Simulation summary

## Cd1 Hg1 Se2 (P4/mmm, No. 123)
TM results
theoretical electronic band gap: 0.00 eV

## C2 I4 O2 Pt2 (C2/c, No. 15), -0.8% biaxial strain parallel to (010)
r2SCAN+D3(BJ) results
theoretical electronic band gap: 1.85 eV

## La1 Na1 O6 Ti2 (P4/mmm, No. 123), +1% biaxial strain parallel to (100)
PBEsol results
theoretical electronic band gap: 1.89 eV

## MnP-type NiSi, applied [001]–[010] shear of +2.25%
PBEsol results
theoretical electronic band gap: 0.00 eV
experiment: unstrained NiSi (Pnma): band gap = 0 eV (metallic, no gap)

## C1 Li1 N1 (Pnma, No. 62)
r2SCAN results
remark: doubtful: it relaxed to a cell whose proportions differ from the given one's by over 8%
theoretical electronic band gap: 5.91 eV

## CsMg2I5 (C2)
HSE12+SOC results
theoretical electronic band gap: 4.63 eV

## Na6CrS4 (P63mc), no spin
HSE06 results
theoretical electronic band gap: 1.46 eV

## Al5 Ga1 P6 (P31m, No. 157), +1% axial strain in the [11-20] direction
GW (G0W0 from PBE) results
theoretical electronic band gap: 2.46 eV

## AsSe (P21/c), -2% uniaxial strain along [010]
r2SCAN+D3(BJ) results
theoretical electronic band gap: 1.31 eV
experiment: unstrained AsSe (amorphous): optical gap = 1.55 eV (298 K, photon energy where absorption coefficient is about 8 cm-1, optical transmission)

## Bi1 Cu2 H4 S2 Sb1 (Amm2, No. 38)
PBEsol results
theoretical electronic band gap: 0.00 eV

## C4H10O (P1, No. 1), at 6 GPa
DD-PBE0 results
theoretical electronic band gap: 10.01 eV

## Hg3 Mg1 S2 Se2 (R3m, No. 160), fixed MgCd3S2Se2 cell
HSE06 results
theoretical electronic band gap: 0.48 eV

## Co3 Ni1 Ti4 (Amm2, No. 38)
PBEsol results
theoretical electronic band gap: 0.00 eV

## C6H15Cl3CuN2O (Pna2_1, No. 33), at 1 GPa
B1WC results
theoretical electronic band gap: 2.69 eV

## As5 Ga5 In2 Sb2 (R3m, No. 160), at 2 GPa
optPBE-vdW results
theoretical electronic band gap: 0.00 eV

## As5 B1 Ga6 N2 (Cm, No. 8)
r2SCAN results
theoretical electronic band gap: 0.49 eV